First-principles data

Calculations on SrCu3Ge2 in C2/m with DFT (r2SCAN) yield a CIELAB lightness L* of 76, a CIE a* of 1, a CIELAB yellow-blue coordinate b* of 9 and a CIELAB chroma C* of 9.

Calculations on Ta<sub>2</sub>Cr<sub>3</sub>Cu in P6<sub>3</sub>/mmc with DFT (r2SCAN) yield a 450 nm reflectance of 58 %, a 550 nm reflectance of 61 %, a 633 nm reflectance of 62 % and a 650 nm reflectance of 62 %.

Calculations on Am<sub>2</sub>VO<sub>4</sub> in I4/mmm with r²SCAN+U yield a net magnetic moment μ of 0.00 Bohr magnetons per atom.

Calculations on PtAt<sub>2</sub>Br<sub>2</sub> in Cmmm with r²SCAN+rVV10 yield an atomic volume of 31.3 Å^3/atom.

With DFT (r2SCAN), we obtain for Pt<sub>12</sub>ZnIn<sub>3</sub> in P4/mmm a Fermi-level density of states g(E<sub>F</sub>) in the presence of SOC of 0.80 per eV per atom.

With DFT (r2SCAN), we obtain for Nb<sub>2</sub>V<sub>3</sub>Fe in P6<sub>3</sub>/mmc an ε″ (interband, 0.5 eV) of 62, an ε″ (interband, 0.75 eV) of 54, an ε″ (interband, 1 eV) of 45, an ε″ (interband, 1.25 eV) of 42, an ε″ (interband, 1.5 eV) of 41 and an ε″ (interband, 2 eV) of 36.

With r²SCAN+rVV10, we obtain for SrRuGe in P4/nmm an ε″ (interband, 3 eV) of 10 and an ε″ (interband, 5 eV) of 7.1.

With DFT (r2SCAN), we obtain for SrRh2Al10 in Cmcm a free-carrier plasma frequency of 2.77 eV, an RMS Fermi velocity of 5.73 ×10⁵ m/s, a ρλ of 38.4 ×10⁻¹⁶ Ω m², a minimum plasma frequency of 2.61 eV, a max. plasma freq. of 2.85 eV and a ρ × λ (best axis) of 37.3 ×10⁻¹⁶ Ω m².